Formula & Space group & Case & Functional & Remark & E_surf [J/m^2] \\
\hline
intermetallic YbHgSn & P6_3mc, #186 & (11-20) surface, film thickness 4.8 Å & PBEsol & - & 0.89 \\
Ga2Al3As2Sb3 & R3m, #160 & (11-20) surface, film thickness 6.3 Å & PET-OMAD-S+D3(BJ) (machine-learned potential) & - & 0.85 \\
intermetallic RuRh2Pd & R-3m, #166 & (11-20) surface, film thickness 4.0 Å & PET-OMat-S (machine-learned potential) & - & 2.21 \\
Sc2NS & P6_3/mmc, #194 & (11-20) surface, film thickness 6.6 Å & PBEsol & - & 1.77 \\
Pb2CdSe3 (lead cadmium selenide) & P-3m1, #164 & (10-10) surface, film thickness 3.6 Å & vdW-DF-C09 & doubtful: it includes the strain energy of another functional's geometry & 0.64 \\
SnBr2 (tin bromide) & P6_3/m, #176 & (10-10) surface, film thickness 14.3 Å & LDA & doubtful: it includes the strain energy of another functional's geometry & 0.12 \\
intermetallic BaCuSn & C2/m, #12 & (0 1 0) surface, film thickness 8.7 Å & r2SCAN+SOC & doubtful: it includes the strain energy of another functional's geometry & 0.87 \\
Cs3ClBr2 & P-3m1, #164 & (10-10) surface, film thickness 17.4 Å & vdW-DF3-opt2 & doubtful: it includes the strain energy of another functional's geometry & 0.29 \\
double perovskite MgLa2ZrO6 & - & (0 1 0) surface, film thickness 5.8 Å & MACE-MPA-0 (machine-learned potential) & - & 0.97 \\
intermetallic MoPtNi2 & I4/mmm, #139 & (1 0 0) surface, film thickness 7.5 Å & HSE06 & doubtful: it includes the strain energy of another functional's geometry & 2.55 \\
LuMoO4Cl & P-1 & (010) surface, 11.9 Å film & PBEsol & - & 0.43 \\
CaAu2Al & Pnma & (100) surface, 7.5 Å film & r2SCAN & - & 1.20 \\
TiWO3 (titanium tungsten oxide) & C2/m, #12 & (1 0 0) surface, film thickness 15.6 Å & SCAN+rVV10 & doubtful: it includes the strain energy of another functional's geometry & 1.53 \\
V8Mo & I4/mmm & (100) surface, 4.5 Å film & PBEsol & - & 2.83 \\
intermetallic Ag9Cu & P4/mmm, #123 & (1 0 1) surface, film thickness 8.5 Å & CHGNet 0.3.0 (machine-learned potential) & - & 0.65 \\
Ca2PdH4 (calcium palladium hydride) & I4/mmm, #139 & (1 0 0) surface, film thickness 8.8 Å & PBEsol & - & 1.08 \\
intermetallic Ta2PtPd4 & C2/m, #12 & (1 0 0) surface, film thickness 13.3 Å & r2SCAN+rVV10+SOC & doubtful: it includes the strain energy of another functional's geometry & 2.60 \\
intermetallic Hf2PdCu2 & P4/mbm, #127 & (1 0 1) surface, film thickness 12.3 Å & PBEsol & - & 2.04 \\
Hf6CuAs2 (hafnium copper arsenide) & P-62m, #189 & (10-10) surface, film thickness 12.7 Å & PBEsol & - & 1.92 \\
MgHfAs2 (magnesium hafnium arsenide) & R3m, #160 & (11-20) surface, film thickness 5.7 Å & r2SCAN+SOC & doubtful: it includes the strain energy of another functional's geometry & 1.19 \\
intermetallic La3FeAu & C2/m, #12 & (0 1 0) surface, film thickness 5.7 Å & r2SCAN & - & 0.88 \\
intermetallic LaY5Bi6 & C2/m, #12 & (0 1 0) surface, film thickness 13.4 Å & PBEsol & - & 1.06 \\
Zr2MoN3 (zirconium molybdenum nitride) & C2/m, #12 & (1 0 0) surface, film thickness 11.4 Å & r2SCAN & - & 2.47 \\
ZrTiN & C2/m & (001) surface, 9.9 Å film & r2SCAN & - & 1.84 \\